First-principles data

Within HSE06 on r²SCAN geometries, a Zn atom (bonded to 5 O; to 6 O without the defect; 3.55 Å from the defect) at interstitial H (charge +1; as a hydroxyl; nearest metals Ga at 2.4 Å, Ga at 2.5 Å, Zn at 2.5 Å, Ga at 2.6 Å and Ga at 3.4 Å) in amorphous Ga-Zn oxide (Ga:Zn = 2:1) (remark: such values missed their lab check; a learned potential made the glass; includes a lasting rearrangement of the glass) is found to have a quadrupole coupling C_Q of ⁶⁷Zn of -21.4 MHz. Within r²SCAN ΔSCF on r²SCAN+rVV10 geometries, an O atom (bonded to C; accepting an H bond from O) of intact adsorbed hexafluoroacetylacetone (enol) on clean MgO(100) surface (coverage 0.71 per nm²) (remark: its lab check passed, but had no case like this; at best metastable, as a reacted form is lower; a bond of the surface opens) is found to have a core-level O 1s binding energy (from the vacuum level of the adsorbate-free surface, calibrated to one measured line) of 535.69 eV, a core-level O 1s binding-energy shift (relative to the substrate's own line) of 1.82 eV, an initial-state part of the O 1s shift (relative to the substrate's own line) of 1.51 eV and a final-state (screening) part of the O 1s shift (relative to the substrate's own line) of 0.31 eV. Within r2SCAN, an O atom (bonded to 4 Zn; 2.70 Å from the defect) at interstitial H (charge -1; as H on metal; nearest metals Zn at 1.7 Å, Zn at 1.7 Å, Zn at 1.9 Å, Zn at 3.1 Å and Zn at 3.2 Å) in amorphous indium-zinc oxide (1:5 In:Zn) (remark: not checked against measurements; a learned potential made the glass; usually not the lowest form at this charge; without the cell's charged background, about 0.2 eV higher per unit of positive charge; with the core hole its sign may differ) is found to have an initial-state O 1s binding-energy shift (relative to its element's mean in the defect-free film) of 0.21 eV and an initial-state O 1s binding-energy shift (relative to the same atom without the defect) of 0.21 eV. Within rev-vdW-DF2 on r²SCAN+rVV10 geometries, the reaction Na-O + H2 → Na-H + H-O of one molecule with one Na-O bond in amorphous phase of Na2Si2O5 (lowest found in a search over such bonds) (remark: barely checked against measurements; a learned potential made the glass; probably about 0.2 eV too low, to judge by coupled cluster on molecules; the search is unsure in glasses with a metal; the attacked bond doesn't fully break) is found to have a transition-state energy (relative to the free gas and the empty glass) of 1.04 eV. gaseous La(iPr-fmd)3 (name: tris(N,N'-diisopropylformamidinato)lanthanum) was studied in ωB97X-D3(BJ), where its La-N distance (center to ligand) equals 2.528 Å, its smallest N-La-N angle equals 54 degrees and its largest N-La-N angle equals 143 degrees. Within TASK, V_O near an interface of HfO2/SiO2/Si(110) (0.2 Å into the amorphous SiO2 from interface 1, the upper (110) face of Si against SiO2, at a site bonded to 2 Si) (remark: one site in one model; one charge is only metastable; not converged with the cell's size; the same calculation in HSE06 missed its lab check) is found to have a transition level above valence band of Si (+2/+1) of -0.02 eV, a transition level above valence band of Si (+2/0) of -1.36 eV, a transition level above valence band of Si (0/-2) of 2.28 eV and a transition level above valence band of Si (-1/-2) of 1.26 eV. A Nb dopant on an In site in InAs (charge +1, 1 unpaired electron) was studied in HSE06 (remark: from a small supercell, whose images affect the defect strongly), where its on-site force constant of Nb (softest direction) equals 12.4 eV/Å², its on-site force constant of Nb (intermediate direction) equals 12.4 eV/Å² and its on-site force constant of Nb (stiffest direction) equals 14.2 eV/Å². An Au dopant on a Si site in β-SiC (in its lowest form at each charge) was studied in DD-r²SCAN (remark: the spin is unsure; not checked against measurements), where its transition level above valence band (0/-1) equals 1.86 eV, its pressure coefficient of the transition level's height above the valence band (0/-1) equals 4 meV/GPa and its pressure coefficient of the transition level's depth below the conduction band (0/-1) equals -6 meV/GPa.